With rev-vdW-DF2, we obtain for an ordered monolayer of the aminosilane C12H29NSi (O-H* + R-SiMe2(NMe2) → O-SiMe2R* + HNMe2, R = octyl) on hydroxylated wurtzite ZnO(0001), with 5.6 bridging OH per nm² (2-molecule cell, 2.22 molecules/nm²) (remark: not checked against measurements; the polar slab has an unscreened field) a per-molecule reaction energy ΔEr (from the uncoated surface and gaseous reactant, ΔEr < 0 favorable) of -1.29 eV and a monolayer formation energy per unit area from the uncoated surface and the gas (negative if favourable) of -2.9 eV/nm².